amorphous In-Ga oxide (In:Ga = 3:1), O atom (bonded to 3 In and 1 Ga at 1.83 to 2.55 Å), defect-free, quenched sample 7 by r²SCAN (remark: such values missed their lab check; a learned potential made the glass) => oxygen-17 quadrupolar coupling C_Q 2.78 MHz, asymmetry parameter of the nuclear quadrupole interaction 0.58
In-Zn-O in the amorphous phase (In:Zn at. ratio 1:2), O atom (bonded to 1 In and 3 Zn; 3.33 Å from the defect) at an O vacancy holding one H (charge +1; as H on metal; the missing O was bonded to 2 In and 1 Zn; nearest metals Zn at 1.8 Å, In at 2.0 Å, In at 2.3 Å, In at 3.2 Å and Zn at 3.5 Å) by LAK on r2SCAN geometries (remark: such values missed their lab check; a learned potential made the glass) => oxygen-17 quadrupolar coupling C_Q -3.56 MHz